Calculated properties

With derived from HSE06, and from the study of self-trapping (r2SCAN+rVV10, with the carrier's self-interaction removed), with any spin-orbit correction, we obtain for VF5 (I4) a calculated energy gap, corrected for any spin-orbit coupling, minus the depth of the self-trapped electron state below the CBM of 3.80 eV.
Calculations on TiHf2O6 (P21/c) with derived from HSE06, and from the study of self-trapping (r2SCAN, with the carrier's self-interaction removed), with any spin-orbit correction yield a calculated energy gap, corrected for any spin-orbit coupling, minus the depth of the self-trapped electron state below the CBM of 3.71 eV.